crystal, space group, case, functional, remark, result
Mg3RhAu, Cmcm, 197Au Mössbauer effect, DFT-r2SCAN, -, quadrupole splitting (Au) -0.09 mm/s; field gradient Vzz (Au) -0.76 ×10²¹ V/m²; field gradient's asymmetry (Au) 0.68
Ag2HgIrF8, P2/m, -, DFT-r2SCAN, -, field gradient Vzz (Ir) -41.0 ×10²¹ V/m²; field gradient's asymmetry (Ir) 0.28; quadrupole coupling size (Ir) 808 MHz; highest NQR line (Ir) 409 MHz
SnP2Se3S3, R3, -, r2SCAN+rVV10, -, vibrational free energy (298 K) -8 meV/atom
Y5Ir2In4, Pbam, 193Ir Mössbauer effect, DFT-r2SCAN, -, quadrupole splitting (Ir) 5.17 mm/s; field gradient Vzz (Ir) 29.9 ×10²¹ V/m²; field gradient's asymmetry (Ir) 0.88
GaSnBiTe, R3m, 119Sn Mössbauer spectrum, r2SCAN+rVV10, -, quadrupole splitting (Sn) 0.32 mm/s; field gradient Vzz (Sn) -3.84 ×10²¹ V/m²
L-Mg2NF(001)/tetragonal AlInAs2(001) [zincblende (100)] heterostructure, -, -, r2SCAN+rVV10 with HSE06 band edges, this method missed its lab check, valence offset (film less substrate) -1.63 eV; conduction offset (film less substrate) 0.64 eV
CaIrAl2, Cmcm, 193Ir Mössbauer effect, DFT-r2SCAN, -, quadrupole splitting (Ir) 2.50 mm/s; field gradient Vzz (Ir) 16.1 ×10²¹ V/m²; field gradient's asymmetry (Ir) 0.16
tetragonal Bi2OS2(001)/rhombohedral YOF(0001) heterostructure, -, -, r2SCAN+rVV10 with HSE06 band edges, -, valence offset (film less substrate) 2.07 eV; conduction offset (film less substrate) -3.92 eV